gas-phase reaction Ta(vinyl)F4 → TaHF4 + C2H2 | transition-state theory on CCSD(T)//PBE0-D3(BJ) (remark: not checked against measurements) | log10 of the high-pressure rate constant in s⁻¹ (200 °C): -9.1 | log10 of the high-pressure rate constant in s⁻¹ (300 °C): -5.2 | log10 of the high-pressure rate constant in s⁻¹ (400 °C): -2.4
the gas-phase reaction TaF4(NiPr2) → TaHF4 + iPrN=CMe2 | transition-state theory on ωB97M(2)//PBE0-D3(BJ) (remark: not checked against measurements; the saddle lies below the separated products) | log10 of the high-pressure rate constant in s⁻¹ (200 °C): -6.2 | log10 of the high-pressure rate constant in s⁻¹ (300 °C): -2.8 | log10 of the high-pressure rate constant in s⁻¹ (400 °C): -0.4
gas-phase reaction SiH3(GeH3) → SiH2 + GeH4 | transition-state theory on CCSD(T)//ωB97M-V (remark: not checked against measurements; the saddle lies below the separated products) | log10 of the high-pressure rate constant in s⁻¹ (200 °C): -9.5 | log10 of the high-pressure rate constant in s⁻¹ (300 °C): -5.5 | log10 of the high-pressure rate constant in s⁻¹ (400 °C): -2.6
the gas-phase reaction PH2(OiPr) → PH2(OH) + propene | transition-state theory on ωB97M-V//PBE0-D3(BJ) (remark: not checked against measurements) | log10 of the high-pressure rate constant in s⁻¹ (200 °C): -13.5 | log10 of the high-pressure rate constant in s⁻¹ (300 °C): -8.7 | log10 of the high-pressure rate constant in s⁻¹ (400 °C): -5.3
the gas-phase reaction SiH3(CH2Ph) → SiH2 + toluene | transition-state theory on ωB97M-V//PBE0-D3(BJ) (remark: not checked against measurements) | log10 of the high-pressure rate constant in s⁻¹ (200 °C): -18.6 | log10 of the high-pressure rate constant in s⁻¹ (300 °C): -12.9 | log10 of the high-pressure rate constant in s⁻¹ (400 °C): -8.9
gas-phase reaction SnCl3(OMe) → SnHCl3 + HCHO | transition-state theory on ωB97M(2)//PBE0-D3(BJ) (remark: not checked against measurements) | log10 of the high-pressure rate constant in s⁻¹ (200 °C): -13.2 | log10 of the high-pressure rate constant in s⁻¹ (300 °C): -8.5 | log10 of the high-pressure rate constant in s⁻¹ (400 °C): -5.3
gas-phase reaction SiMe3(StBu) → SiMe3(SH) + Me2C=CH2 | transition-state theory on r2SCAN-D4//PBE0-D3(BJ) (remark: not checked against measurements) | log10 of the high-pressure rate constant in s⁻¹ (200 °C): -7.8 | log10 of the high-pressure rate constant in s⁻¹ (300 °C): -3.9 | log10 of the high-pressure rate constant in s⁻¹ (400 °C): -1.2
gas-phase reaction GaCl2(OtBu) → GaCl2(OH) + Me2C=CH2 | transition-state theory on PBE0-D3(BJ) (remark: not checked against measurements) | log10 of the high-pressure rate constant in s⁻¹ (200 °C): -10.0 | log10 of the high-pressure rate constant in s⁻¹ (300 °C): -5.8 | log10 of the high-pressure rate constant in s⁻¹ (400 °C): -2.8
gas-phase reaction La(vinyl)3 → LaH(vinyl)2 + C2H2 | transition-state theory on ωB97M(2)//PBE0-D3(BJ) (remark: not checked against measurements; the saddle lies below the separated products) | log10 of the high-pressure rate constant in s⁻¹ (200 °C): -4.3 | log10 of the high-pressure rate constant in s⁻¹ (300 °C): -0.8 | log10 of the high-pressure rate constant in s⁻¹ (400 °C): 1.4
the gas-phase reaction SnMe3(NiPr2) → SnMe3(NHiPr) + propene | transition-state theory on PBE0-D3(BJ) (remark: not checked against measurements) | log10 of the high-pressure rate constant in s⁻¹ (200 °C): -14.3 | log10 of the high-pressure rate constant in s⁻¹ (300 °C): -9.5 | log10 of the high-pressure rate constant in s⁻¹ (400 °C): -6.1
gas-phase reaction GaCl2(StBu) → GaCl2(SH) + Me2C=CH2 | transition-state theory on PBE0-D3(BJ) (remark: not checked against measurements) | log10 of the high-pressure rate constant in s⁻¹ (200 °C): -6.7 | log10 of the high-pressure rate constant in s⁻¹ (300 °C): -3.0 | log10 of the high-pressure rate constant in s⁻¹ (400 °C): -0.4
the gas-phase reaction ZnCl(NEt2) → ZnHCl + EtN=CHMe | transition-state theory on CCSD(T)//PBE0-D3(BJ) (remark: not checked against measurements) | log10 of the high-pressure rate constant in s⁻¹ (200 °C): -5.9 | log10 of the high-pressure rate constant in s⁻¹ (300 °C): -2.5 | log10 of the high-pressure rate constant in s⁻¹ (400 °C): 0.0
gas-phase reaction Bi(OiPr)3 → BiH(OiPr)2 + Me2CO | transition-state theory on ωB97M-V//PBE0-D3(BJ) (remark: not checked against measurements) | log10 of the high-pressure rate constant in s⁻¹ (200 °C): -3.5 | log10 of the high-pressure rate constant in s⁻¹ (300 °C): -0.4 | log10 of the high-pressure rate constant in s⁻¹ (400 °C): 1.8
gas-phase reaction Sn(OEt)2 → Sn(OH)(OEt) + C2H4 | transition-state theory on r2SCAN-D4//PBE0-D3(BJ) (remark: not checked against measurements) | log10 of the high-pressure rate constant in s⁻¹ (200 °C): -13.6 | log10 of the high-pressure rate constant in s⁻¹ (300 °C): -8.9 | log10 of the high-pressure rate constant in s⁻¹ (400 °C): -5.5
gas-phase reaction InH2Br → InH + HBr | transition-state theory on PBE0-D3(BJ) (remark: not checked against measurements) | log10 of the high-pressure rate constant in s⁻¹ (200 °C): -4.7 | log10 of the high-pressure rate constant in s⁻¹ (300 °C): -1.5 | log10 of the high-pressure rate constant in s⁻¹ (400 °C): 0.8
the gas-phase reaction Lu(OtBu)3 → Lu(OH)(OtBu)2 + Me2C=CH2 | transition-state theory on r2SCAN-D4//PBE0-D3(BJ) (remark: not checked against measurements) | log10 of the high-pressure rate constant in s⁻¹ (200 °C): -15.0 | log10 of the high-pressure rate constant in s⁻¹ (300 °C): -10.1 | log10 of the high-pressure rate constant in s⁻¹ (400 °C): -6.6